crystal	space group	method	remark	result
RhZrHf	Fmmm	r2SCAN	-	total magnetic moment per atom 0.00 Bohr magnetons per atom
BeLi2F4	Pnma	r2SCAN+rVV10	without LO-TO splitting	highest optical phonon frequency at Γ 919 cm-1
YbRhIn4	Pmma	r2SCAN	-	total magnetic moment per atom 0.00 Bohr magnetons per atom
SnCdK	P6_3/mmc	r2SCAN+rVV10	-	average volume per atom 33.5 Å³/atom